Simulation summary

Formula & Space group & Theory & Remark & ΔE relative to P$\bar{4}$m2 [meV/atom] \\
\hline
ZnCdTe$_2$ & #122 & PBEsol & - & -8.75 \\
HfZrO4 & I41/a & BLYP & - & 0.48 \\
M'-YTaO4 & P2/c & TPSS & doubtful: it includes the strain energy of another functional's geometry & -208.0 \\
ScTaO$_4$ (scandium orthotantalate) & #15 & PBEsol & - & -73.81 \\
Cd$_2$SeTe & #160 & RPBE+D3 & doubtful: it includes the strain energy of another functional's geometry & 3.79 \\